First-principles data

Q: What does BLYP give for TiSnS2Se2 (Pm)?
A: The electronic DOS in a window of about ±0.2 eV centered on the Fermi energy is 0.246 states/eV per atom.

Task: estimate the r²SCAN result for LaAu2Si2 (100) (I4/mmm) (d_slab = 8.8 Å).
Answer: electronic DOS in a window of about ±0.2 eV centered on the Fermi energy 0.504 states/eV per atom